Simulation summary

According to r2SCAN, substitutional N on the O site (N_O) in zircon (ZrSiO4) (lowest-energy configuration for each charge state) (remark: not checked against measurements) has an acceptor ionization energy (-/0) of 1.69 eV, a pressure coefficient of the (0/-1) charge transition level with respect to the valence band edge of 5 meV/GPa and a pressure coefficient of E_C − ε(0/-1) of 23 meV/GPa.